First-principles data

[B3LYP-D4/C-PCM] TS2 (ZrF₃-OZr(OH)₃ + HF, Zr–O cleavage, ZrO₂ cluster model, aq.), 3 further explicit waters, etchant at 1 mol/L, a path on which the metal first binds the new group; at this point: 2 H transfers: Zr-O distance (bond to the leaving group) = 1.957 Å, magnitude of the imaginary frequency = 534 cm-1
[B3LYP-D4/C-PCM] TS1 for Zr-O cleavage of Zr(OH)₃-OZr(OH)₃ (ZrO₂ cluster model) by aqueous F⁻, 6 further explicit waters, etchant at 1 mol/L, a path on which the metal first binds the new group; at this point: Zr-F forms: Zr-O distance (bond to the leaving group) = 2.153 Å, magnitude of the imaginary frequency = 73 cm-1, Zr-F distance (forming bond) = 2.835 Å, angle between the forming bond and the bond to the leaving group = 84 degrees